Relaxed structures from a DFT study of interstitial O near the interface of Hf0.5Zr0.5O2/SiO2 on Si(001)

They can include metastable forms and reference structures, such as a clean host or a free molecule. Learned potentials proposed many of the starting structures, and made any amorphous part.

A periodic cell (H8Hf34O261Si244Zr32, charge -1, net moment 1 μB), relaxed in HSE06:
579
Lattice="10.8885 10.8885 0 -10.8885 10.8885 0 1.0861 -0.355 38.0228" pbc="T T T"
O -2.569 8.088 0.242
O -8.017 13.606 0.163
O 2.87 13.6 0.194
Si 1.997 7.056 0.336
Si -1.437 9.252 0.276
Si 4.057 14.713 0.3
Si -6.859 14.752 0.279
O -2.497 19.063 0.253
Si -1.335 20.197 0.308
Si 1.599 1.734 0.407
Si 4.129 9.372 0.422
Si 1.631 12.576 0.45
Si 2.068 17.923 0.387
Si -3.692 6.951 0.513
Si -6.752 9.401 0.454
Si -3.581 17.882 0.513
Si -1.695 3.573 0.62
Si -3.371 12.7 0.593
Si 7.537 12.671 0.578
Si -1.67 14.448 0.654
Si 0.253 8.148 1.546
Si 2.865 10.916 1.648
Si -8.044 10.955 1.628
Si 0.301 19.021 1.566
Si 3.02 5.471 1.7
Si 5.676 8.18 1.728
Si -2.407 10.901 1.721
Si 8.521 10.915 1.744
Si 5.7 13.647 1.67
Si -5.207 13.694 1.663
Si 3.065 16.328 1.74
Si -2.568 5.374 1.814
Si -5.239 8.187 1.774
Si -2.52 16.277 1.83
Si 0.117 2.765 1.86
Si 0.135 13.62 1.881
Si -1.088 6.791 2.998
Si -9.322 9.532 3.013
Si 1.541 9.52 3.009
Si 7.061 9.563 3.047
Si -6.6 12.281 2.982
Si 4.301 12.25 2.996
Si -1.052 17.682 3.023
Si 1.574 4.164 3.067
Si 4.36 6.798 3.105
Si -3.841 9.569 3.064
Si 1.587 15.03 3.083
Si -1.079 1.305 3.215
Si -3.946 4.093 3.171
Si -6.526 6.791 3.15
Si -1.095 12.163 3.204
Si -3.942 15.007 3.163
Si 0.226 5.487 4.444
Si -7.952 8.187 4.405
Si -2.466 8.16 4.379
Si 2.934 8.181 4.384
Si -5.247 10.92 4.39
Si 5.659 10.901 4.395
Si -7.947 13.634 4.381
Si -2.525 13.594 4.44
Si 2.955 13.614 4.391
Si -2.457 19.049 4.377
Si -2.52 2.707 4.457
Si -10.608 10.832 4.503
Si 0.27 10.824 4.506
Si -5.234 16.36 4.533
Si 0.247 16.365 4.46
Si -5.223 5.456 4.551
Si -1.139 4.093 5.785
Si 4.268 4.083 5.805
Si -3.812 6.83 5.813
Si 1.586 6.839 5.781
Si -6.583 9.545 5.773
Si -1.137 9.488 5.806
Si 4.302 9.535 5.764
Si 7.002 12.244 5.792
Si -9.264 12.26 5.793
Si -3.893 12.251 5.785
Si 1.621 12.251 5.793
Si -1.139 14.973 5.779
Si 4.271 14.961 5.816
Si -3.816 17.723 5.804
Si 1.592 17.729 5.796
Si -1.132 20.385 5.803
Si 0.229 2.725 7.139
Si 2.924 5.468 7.141
Si -5.209 8.188 7.145
Si 5.677 8.186 7.143
Si -2.512 10.882 7.118
Si 8.382 10.881 7.124
Si -5.239 13.617 7.143
Si 0.228 13.609 7.138
Si 2.93 16.354 7.148
Si -2.48 5.447 7.177
Si 0.225 8.15 7.172
Si -7.922 10.906 7.168
Si 2.967 10.898 7.165
Si 5.655 13.609 7.15
Si -2.484 16.333 7.165
Si 0.222 19.042 7.173
Si -1.157 1.36 8.483
Si -3.874 4.078 8.506
Si 1.575 4.112 8.497
Si -6.577 6.807 8.499
Si -1.128 6.803 8.547
Si 4.308 6.806 8.495
Si -9.304 9.528 8.504
Si -3.846 9.544 8.509
Si 1.585 9.524 8.504
Si 7.041 9.543 8.508
Si -1.16 12.245 8.48
Si -6.561 12.268 8.53
Si 4.326 12.261 8.53
Si -3.877 14.968 8.501
Si 1.573 14.998 8.496
Si -1.134 17.691 8.54
Si 2.964 2.781 9.846
Si 0.18 10.863 9.834
Si 11.07 10.865 9.836
Si 2.964 13.667 9.844
Si -5.227 5.442 9.869
Si 0.223 5.436 9.895
Si 5.658 5.442 9.867
Si -7.924 8.178 9.863
Si -2.508 8.174 9.886
Si 2.964 8.176 9.864
Si 8.377 8.172 9.884
Si -5.183 10.91 9.875
Si 5.706 10.908 9.876
Si -2.53 13.592 9.858
Si 8.361 13.592 9.863
Si 0.22 16.326 9.889
Si 1.571 1.376 11.082
Si 1.57 12.263 11.079
Si -1.192 4.081 11.206
Si -3.889 6.813 11.227
Si 1.597 6.816 11.224
Si 6.996 6.813 11.224
Si -6.523 9.533 11.203
Si 4.366 9.53 11.204
Si -1.194 14.969 11.2
Si 1.595 17.706 11.22
Si 4.325 4.103 11.278
Si -1.171 9.535 11.272
Si 9.716 9.535 11.269
Si -3.852 12.245 11.292
Si 7.037 12.244 11.294
Si 4.326 14.991 11.277
Si 0.182 2.649 12.443
Si -7.912 10.97 12.409
Si 2.976 10.969 12.406
Si 0.18 13.538 12.438
Si -2.543 5.458 12.583
Si 2.974 5.513 12.615
Si -5.199 8.178 12.637
Si 0.229 8.167 12.584
Si 5.689 8.176 12.639
Si -2.543 16.348 12.577
Si 2.973 16.403 12.61
Si 0.228 19.057 12.582
Si -2.549 10.847 12.703
Si 8.339 10.845 12.703
Si -5.203 13.615 12.665
Si 5.685 13.616 12.665
Si 1.538 4.041 13.716
Si -9.214 9.601 13.748
Si 1.675 9.601 13.747
Si 1.537 14.93 13.709
Si -1.152 6.812 13.936
Si -6.603 12.202 13.936
Si -1.099 12.21 13.934
Si 4.284 12.201 13.933
Si 9.79 12.207 13.936
Si -1.153 17.702 13.931
Si -3.871 15.012 14.029
Si 7.016 15.009 14.036
Si -6.631 6.924 14.052
Si 4.259 6.922 14.057
Si -3.878 9.476 14.155
Si 7.011 9.475 14.155
Si 2.626 2.517 15.078
Si 0.048 5.175 15.073
Si 2.625 13.406 15.071
Si 0.05 16.066 15.068
Si 0.566 0.18 15.167
Si -2.163 2.96 15.201
Si -7.605 8.778 15.227
Si 3.285 8.779 15.225
Si -5.784 10.4 15.235
Si 5.105 10.401 15.234
Si 0.566 11.069 15.164
Si -2.162 13.855 15.194
Si -5.035 5.77 15.322
Si 5.858 5.766 15.324
Si -2.642 7.843 15.472
Si 8.247 7.842 15.47
O 1.568 1.39 15.599
O 1.567 12.28 15.597
O -1.045 4.077 15.669
O -1.043 14.97 15.664
O -3.822 6.763 15.771
O 7.069 6.762 15.771
H 0.832 5.798 16.16
H 0.835 16.69 16.153
O 3.041 3.32 16.424
O 3.039 14.215 16.415
O -2.723 13.096 16.525
O 8.172 13.082 16.533
O 0.326 10.251 16.565
H -5.501 10.827 16.635
H 5.388 10.829 16.633
O 0.327 21.14 16.569
O 5.123 5.403 16.73
O 2.504 8.665 16.693
O 5.11 16.307 16.727
O 2.503 19.552 16.695
O -1.969 18.994 16.95
O -1.973 8.106 16.954
Si 1.297 9.371 17.543
Si 1.298 20.261 17.548
O -4.422 14.444 17.919
O 6.471 14.461 17.886
Si 2.574 3.391 17.972
O -0.855 5.935 17.996
Si -3.033 13.621 18.025
Si 7.849 13.623 18.026
Si 2.575 14.279 17.963
O -0.848 16.825 17.994
O 1.058 4.001 18.086
Si 5.307 4.656 18.142
O 1.06 14.89 18.085
Si 5.304 15.548 18.132
Si -1.096 7.524 18.203
O 0.345 8.256 18.219
Si -1.097 18.412 18.203
O 0.343 19.148 18.225
O -1.676 3.499 18.498
O -1.672 14.391 18.495
O 3.816 4.218 18.636
O -8.249 12.805 18.599
O 2.642 12.801 18.581
O 3.818 15.101 18.63
Si -0.398 4.516 18.654
O -8.913 10.274 18.704
O 1.97 10.273 18.702
Si -0.394 15.406 18.654
O -3.424 12.407 18.987
O 7.428 12.432 19.005
O -4.969 5.579 19.309
O 5.927 5.585 19.312
Si 2.051 11.659 19.543
O -1.867 7.774 19.632
Si -8.838 11.656 19.554
O -1.879 18.653 19.627
O 0.54 1.245 19.921
O 0.543 12.146 19.912
O -4.253 10.107 19.993
O 6.616 10.114 20.002
O -0.186 4.758 20.224
O -0.182 15.647 20.225
Si -3.375 11.456 20.281
Si 7.495 11.463 20.287
O -1.783 11.154 20.474
O 9.089 11.158 20.452
Si -4.536 5.222 20.832
Si -4.524 16.117 20.834
O -7.971 11.497 20.898
O 2.92 11.501 20.885
Si -0.537 1.031 21.081
O -3.09 4.578 21.104
Si -0.52 11.928 21.085
O -3.08 15.466 21.105
Si -1.699 8.018 21.234
Si -1.699 18.903 21.227
Hf -4.912 8.83 21.327
Hf 5.977 8.833 21.343
O -4.549 6.699 21.517
O 6.354 6.703 21.523
O -5.623 15.088 21.47
O 5.261 15.076 21.47
O -0.528 8.973 21.613
O -0.51 19.847 21.578
O 3.235 5.791 21.707
O -3.834 12.123 21.665
O 7.052 12.118 21.683
O 3.243 16.671 21.707
Zr -1.19 4.484 21.842
Zr -1.18 15.38 21.847
O -0.884 2.424 21.902
O -6.758 8.26 21.923
O 4.128 8.262 21.892
O -0.872 13.319 21.907
O -3.046 8.598 22.036
O 7.855 8.604 22.041
O -1.581 6.613 22.083
O -1.578 17.503 22.087
O 2.847 3.178 22.208
Si 3.878 4.404 22.236
O 1.539 7.722 22.191
O 2.838 14.058 22.199
Si 3.872 15.278 22.237
O 1.54 18.593 22.187
Si 3.008 7.222 22.41
O 0.131 11.192 22.374
O 10.971 11.17 22.377
Si 3.007 18.095 22.415
O -5.487 10.289 22.608
O 5.405 10.281 22.636
Hf -7.763 11.953 22.818
Hf 3.119 11.958 22.802
O 0.371 4.815 23.168
Zr 0.678 9.254 23.161
O 0.378 15.692 23.19
Zr 0.671 20.125 23.151
O -8.33 9.984 23.3
O 2.575 9.995 23.311
Zr -3.323 6.662 23.36
Zr -3.314 17.56 23.371
Hf -4.322 11.771 23.564
Hf 6.563 11.766 23.585
O 4.861 12.832 23.61
O -6.009 12.85 23.603
O 1.552 1.841 23.725
O 1.575 12.735 23.765
O 3.825 4.636 23.887
O -4.441 5.043 23.859
O 3.823 15.504 23.891
O -4.436 15.941 23.858
Hf -0.483 1.56 23.98
O -2.055 4.899 23.961
Hf -0.468 12.466 23.987
O -2.495 12.898 24.032
O 8.386 12.894 24.036
O -2.049 15.788 23.968
O 3.334 7.247 24.079
O -5.028 7.637 24.084
O 5.864 7.646 24.089
O 3.331 18.111 24.082
Hf 1.826 3.849 24.197
Zr -6.467 9.223 24.158
Zr 4.416 9.236 24.193
Hf 1.831 14.738 24.233
O 0.559 7.856 24.712
O 0.565 18.726 24.706
Zr -0.483 6.046 24.772
O -2.184 7.474 24.817
O 10.6 10.648 24.793
O -0.275 10.666 24.791
Zr -0.482 16.924 24.798
O -2.176 18.353 24.841
O -4.673 10.188 24.927
Hf 5.024 5.954 25.03
O 6.219 10.188 24.959
Hf 5.021 16.835 25.032
O -7.202 11.239 25.081
O 3.69 11.227 25.135
Zr -3.4 14.534 25.07
Zr 7.483 14.531 25.073
O 0.089 3.086 25.284
O 0.096 13.977 25.315
O 1.365 5.5 25.478
O 1.372 16.385 25.502
O -4.328 12.597 25.563
O 6.548 12.608 25.565
Zr -6.367 13.109 25.765
Zr 4.513 13.1 25.776
O 2.685 3.013 25.896
O 2.686 13.923 25.958
O -5.327 14.931 25.961
O 5.564 14.936 25.972
Hf 2.123 7.339 26.066
O -7.208 8.791 26.059
O 3.679 8.789 26.092
Hf 2.136 18.221 26.06
O -4.203 6.29 26.361
O 6.693 6.273 26.365
O 3.729 6.061 26.543
O -1.128 6.015 26.642
O -2.29 9.785 26.567
O 8.597 9.76 26.603
O 3.749 16.95 26.562
O -1.116 16.889 26.669
Hf -2.608 7.61 26.827
Hf -0.378 10.463 26.848
Hf 10.505 10.454 26.843
Zr 6.791 10.627 26.846
Zr -4.083 10.671 26.802
O 1.436 0.789 26.898
Hf 8.283 7.586 26.853
O 1.249 9.144 26.931
Zr -7.89 10.488 26.945
O 1.448 11.688 26.927
O 1.242 20.018 26.916
O -2.92 3.773 26.967
Zr 2.994 10.48 27.001
O -2.923 14.646 26.964
O -0.966 12.382 27.13
O 9.912 12.37 27.111
Hf 0.901 2.726 27.185
Hf 0.906 13.622 27.234
O -6.201 11.777 27.369
O 4.689 11.8 27.401
O -4.386 8.831 27.608
O 6.499 8.779 27.611
Zr -4.411 4.949 27.942
Zr -4.41 15.815 27.95
O 1.863 6.884 28.09
O -0.953 7.947 28.071
O 1.894 17.778 28.097
O -0.938 18.801 28.111
O -0.512 3.938 28.249
O 7.259 12.048 28.223
O -3.648 12.052 28.239
O 2.258 3.721 28.322
O -0.525 14.829 28.293
O 2.224 14.667 28.407
Zr 3.325 5.466 28.528
Hf -2.04 13.406 28.477
Hf 8.859 13.414 28.459
O -5.992 14.545 28.489
O 4.891 14.568 28.496
O -2.894 6.208 28.591
Zr 3.342 16.369 28.563
O -2.887 17.071 28.608
Hf -0.961 5.881 28.802
Hf -0.95 16.77 28.846
O -5.697 6.424 28.903
O 5.18 6.384 28.895
O -8.116 9.703 28.902
O 10.594 10.323 28.933
O -0.301 10.356 28.919
O 2.724 9.717 28.975
Zr 0.82 19.406 29.038
Zr 0.781 8.531 29.059
Zr -5.323 12.774 29.279
Zr 5.587 12.792 29.254
O 0.862 1.862 29.402
Hf -5.139 8.368 29.442
O 0.91 12.764 29.444
Hf 5.797 8.304 29.48
O -3.608 14.392 29.485
O 7.263 14.357 29.466
O 5.411 10.443 29.648
O -5.522 10.495 29.701
O -7.205 12.393 29.926
O 3.739 12.392 29.976
O 0.116 6.952 30.172
O 0.208 17.833 30.192
Hf 2.291 2.971 30.252
O 2.709 5.081 30.349
O -1.65 12.779 30.342
O 9.215 12.751 30.337
Hf 2.35 13.847 30.298
O 7.473 8.279 30.377
O -3.554 8.282 30.471
O 2.93 15.982 30.454
Hf 3.646 10.332 30.599
Hf -7.339 10.374 30.571
Zr 10.867 11.387 30.647
Zr -0.023 11.386 30.668
O -1.42 4.651 30.785
O -6.494 8.501 30.947
O -1.365 15.585 30.894
O 0.979 20.27 30.939
O 4.447 8.471 30.958
O 0.788 9.38 30.962
O -5.1 13.432 31.312
O 5.83 13.396 31.329
Zr 7.881 14.131 31.483
Zr -3.028 14.203 31.502
O 1.947 0.855 31.67
O 0.949 3.667 31.673
O 1.954 11.729 31.701
O 1.058 14.614 31.728
Si 7.818 8.461 31.941
Si -0.388 4.5 32.007
Si -3.218 8.455 32.039
O 3.403 3.374 32.094
Si -0.296 15.424 32.088
O -3.814 4.951 32.178
Hf 0.218 7.893 32.245
O 3.494 14.253 32.169
Hf 0.38 18.795 32.239
O -1.584 18.877 32.22
O 4.351 5.975 32.268
O -1.791 7.85 32.305
O 7.519 9.995 32.339
O -3.869 15.81 32.29
O 2.226 7.291 32.353
O -1.044 11.029 32.369
O 9.916 11.054 32.388
O 2.454 18.117 32.351
Zr 2.394 5.237 32.467
O -3.46 9.994 32.455
Si -6.135 13.547 32.572
Si 4.818 13.466 32.608
Zr 2.552 16.089 32.559
O 0.222 5.824 32.662
O 3.255 9.8 32.712
O 7.8 12.611 32.733
O -3.097 12.655 32.714
O 0.38 16.746 32.714
O -4.433 7.622 32.846
O 6.709 7.581 32.756
O -7.659 9.862 32.775
Hf -6.757 7.992 33.009
Si -2.504 11.193 33.023
Si 8.431 11.16 33.007
O -6.65 12.049 32.97
O 4.269 11.984 32.974
O 4.73 16.835 32.996
Hf 4.042 7.799 33.064
Si 2.773 11.296 33.065
Si -8.143 11.386 33.064
O -1.165 3.601 33.151
Si -4.524 5.957 33.182
O -1.034 14.53 33.249
Si 6.644 6.046 33.381
O -5.534 14.248 33.908
O 5.434 14.175 33.945
O 0.197 8.739 34.04
O 0.471 19.673 34.034
O 5.214 6.243 34.131
O 1.924 0.814 34.386
O 2.391 5.276 34.44
O 1.994 11.566 34.423
O 2.495 16.157 34.522
O -3.119 16.741 34.513
O -3.753 5.862 34.613
O 8.283 10.948 34.628
O -2.617 11.059 34.65
Si -0.921 3.455 34.803
O 3.187 7.754 34.883
Si -0.771 14.333 34.882
O 3.622 18.522 34.903
O 0.608 2.911 35.16
O 0.706 13.669 35.201
O 3.47 2.573 35.439
O -1.311 4.913 35.369
O -1.716 7.485 35.37
O 8.811 13.383 35.354
O -2.042 13.494 35.4
Si -5.798 13.754 35.441
O -1.335 18.402 35.449
Si 1.948 1.982 35.519
Si 2.347 6.512 35.485
Si -0.209 8.138 35.462
O 3.529 13.353 35.453
Si 5.141 13.643 35.471
O -0.889 15.804 35.535
Si 2.631 17.396 35.547
Si 0.106 19.149 35.503
Si -2.452 6.064 35.576
O 6.234 12.432 35.617
O -4.658 12.575 35.599
Si 2.021 12.73 35.553
Si -2.027 16.969 35.644
Si 7.844 12.114 35.651
Si -3.053 12.24 35.658
O 0.812 6.941 35.821
O 1.204 18.052 35.92
O -0.119 9.217 36.709
O 5.464 14.647 36.72
O -5.48 14.74 36.709
O 0.071 20.217 36.76
O 1.868 1.289 36.988
O 2.817 5.952 36.95
O 1.935 12.055 37.025
O 3.038 16.771 36.996
O -3.049 5.984 37.089
O -2.807 16.891 37.068
H 5.848 9.61 37.239
O 8.19 11.665 37.157
O -2.735 11.75 37.158
H -0.131 3.654 37.316
H -5.007 9.613 37.271
H -0.074 14.492 37.355
O -6.753 7.918 38.01
O 4.127 7.893 37.977
